DFT results

Task: estimate the HSE06 ΔSCF on r2SCAN+rVV10 geometries result for a surface Zn atom (bonded to 3 O, and to Cl of the adsorbate; level with the adsorbate-free surface's top heavy atom; one of 2 alike) beside the adsorbed product of the step MoO2Cl2 → MoO2Cl* + Cl* on clean (101̄0) surface of wurtzite ZnO (adsorbate coverage of 0.75 per nm²) (remark: its lab check passed, but had no case like this; the product may have lower forms).
Answer: zinc 2p3/2 core-electron binding energy shift (ΔCEBE) from the same level in the substrate 0.91 eV